DFT-r2SCAN predicts that the (0001) surface of V2CAs (space group P63/mmc) (ending in As over V and, on the other side, ending in V over C) has a mean surface energy of 2.03 J/m² and a mean tensile surface stress averaged over directions of 5.5 N/m. DFT-r2SCAN gives the tetragonal CuZrSc<sub>2</sub>(100) surface (space group P4/mmm) (top layer 2 Sc, then ZrCu and, on the other side, top layer ZrCu, then 2 Sc) a mean surface energy of 1.62 J/m² and a mean tensile surface stress averaged over directions of 1.5 N/m. DFT-r2SCAN predicts that the Heusler alloy TiRu<sub>2</sub>Ge(111) surface (top layer Ru, then Ti and, on the other side, top layer Ge, then Ru) has a mean surface energy of 3.01 J/m² and a mean tensile surface stress averaged over directions of 2.0 N/m. DFT-r2SCAN gives the orthorhombic AlHf<sub>2</sub>Ge<sub>3</sub>(102) surface (space group Amm2) (top layer Ge, then Al and, on the other side, top layer Ge, then Ge and Hf) a mean surface energy of 1.48 J/m² and a mean tensile surface stress averaged over directions of 2.0 N/m. DFT-r2SCAN predicts that the (100) surface of Sc5Ag4Zn (space group P4/mmm) (ending in 5 Sc over Ag4Zn and, on the other side, ending in Ag4Zn over 5 Sc) has a mean surface energy of 1.48 J/m² and a mean tensile surface stress averaged over directions of 1.3 N/m. DFT-r2SCAN predicts that the tetragonal GaIn<sub>2</sub>Sc<sub>3</sub>(100) surface (space group P4/mmm) (top layer 3 Sc, then In<sub>2</sub>Ga and, on the other side, top layer In<sub>2</sub>Ga, then 3 Sc) has a mean surface energy of 1.43 J/m² and a mean tensile surface stress averaged over directions of 0.7 N/m. DFT-r2SCAN gives the (101) surface of B19 TiPd (space group Pmma) (ending in Ti over Ti and, on the other side, ending in Pd over Pd) a mean surface energy of 1.94 J/m² and a mean tensile surface stress averaged over directions of 0.6 N/m. r2SCAN+rVV10 predicts that the hexagonal PtBaSb(10-11) surface (space group P-6m2) (top layer Pt, then Ba and, on the other side, top layer Sb, then Ba) has a mean surface energy of 0.80 J/m² and a mean tensile surface stress averaged over directions of 0.3 N/m.